We ran r²SCAN on Ir₂Ba₃O₉ in R-3m and found that its density is 7.98 g/cm³ and its cohesive energy is 5.18 eV/atom. When MoOsLiO₆ in P4₂nm is calculated with r2SCAN+U, the energy of formation is -1.71 eV/atom. When Zn₂Ba₃S₅ in P2₁/m is calculated with r²SCAN, the volume is 26.4 Å³/atom. When LuBiO2Se in Cmcm is calculated with HSE06+D3, the computed band gap is 2.23 eV. We ran r2SCAN+rVV10 on Sc₂MnSe₄ in Cmmm and found that its energy of formation is -1.58 eV/atom. We ran r2SCAN+U+rVV10 on RbCo2O3 in Cc and found that its energy of formation is -1.31 eV/atom. When Cd4CrTe5 in I-4 is calculated with GGA-PBE, the largest atomic moment is 3.53 μB, the magnetisation is 0.13 T, the size of the spin polarisation at Fermi level is 100 % and the lead of parallel spins over the best other order is 49 meV per magnetic atom. We ran r²SCAN on NiMg in Pm-3m and found that its density is 5.02 g/cm³, its energy above competing phases is 56 meV/atom, its cohesive energy is 3.27 eV/atom and its states at Fermi level is 0.31 per eV per atom.